a-SiO2 (4.1 OH/nm²), reaction O-H* + Hf(MeCp)2Me2 → O-Hf(MeCp)2Me* + CH4 (Hf(MeCp)2Me2 = dimethylbis(methylcyclopentadienyl)hafnium) at a full inhibitor layer of acetic acid (bound by AcOH + OH* → C2H3O2* + H2O; 3.4 per nm²), 1.45 nm² cell, gas at 10 Pa by transition-state theory on ωB97M-V//r²SCAN+rVV10 (remark: not checked against measurements; a spectator ligand has slipped on or left its metal; one patch of a glass that a learned potential made; the slab has a lower form; with estimated vibrations) -> log10(r_net / s⁻¹) per site at 150 °C, competing reactions neglected -11.6, log10(r_net / s⁻¹) per site at 250 °C, competing reactions neglected -9.8, log10(r_net / s⁻¹) per site at 350 °C, competing reactions neglected -8.6
bare W(110) surface, reaction HfI4 → HfI4* (between the inhibitors) at a full inhibitor layer of (dimethylamino)trimethylsilane (bound by SiMe3(NMe2) → SiC5H14N* + ½ H2; 2.0 per nm²), 1.48 nm² cell, gas at 10 Pa by transition-state theory on rev-vdW-DF2//r²SCAN+rVV10 (remark: not checked against measurements; from a constrained structure, not a true saddle; other bonds change too; the inhibitors move aside, over an unknown barrier; the top may be a constrained point on the way into the layer; with estimated vibrations) -> log10(r_net / s⁻¹) per site at 150 °C, competing reactions neglected 0.6, log10(r_net / s⁻¹) per site at 250 °C, competing reactions neglected 0.3, log10(r_net / s⁻¹) per site at 350 °C, competing reactions neglected 0.1